Q: What does r²SCAN+rVV10 give for Tl2Ce2NpS6 (C2/m)?
A: The volume per atom is 29.6 A^3/atom.